First-principles data

crystal	symmetry	case	functional	remark	result	observed
ordered PbSe₀.₅Te₀.₅	R-3m, rhombohedral	biaxially strained by -0.5% in the (0001) plane	GFN1-xTB (tight binding)	without LO-TO splitting	ω_max(Γ) 169 cm-1	-
V6PN2	P-31m	-	MACE-MPA-0 (machine-learned potential)	-	enthalpy of formation -0.73 eV/atom	-
WS₂	-	atomically thin sheet, uniaxially strained in-plane by +1.6%, normal to a shortest lattice vector	PET-OMat-S (machine-learned potential)	-	lowest optical phonon frequency at Γ (imaginary shown as negative) 283.4 cm-1	-
CdPbS₂	P-4m2, tetragonal	-	LDA	-	calculated energy gap 0.93 eV	-
CsGeI₃	Pm-3m, cubic	in the CsSnI₃ lattice	GW (G₀W₀@PBE)	-	calculated energy gap 1.33 eV	unstrained CsGeI3 (perovskite): band gap = 1.6 eV
ordered AlP₀.₄As₀.₆	R3m, rhombohedral	-	PBEsol+D3	-	effective mass of electrons 0.32 mₑ	-
AlPO₄ tridymite	P6₃mc, hexagonal	biaxially strained by +2.4% in the (0001) plane	PBE	-	a 5.464 Å; length of lattice vector c 8.544 Å; ρ_calc 1.833 g/cm3; average nearest-neighbor distance ⟨d_NN⟩ 1.571 Å; shortest Al–neighbor distance in the first coordination shell 1.741 Å; first-shell Al bond distance (max.) 1.767 Å	unstrained AlPO4 (phase not stated): density = 2.56 g/cm³ (296 K)
ordered GaSe₀.₅S₀.₅	P-6m2, hexagonal	-	PBE+D3(BJ)	-	enthalpy of formation -0.63 eV/atom	-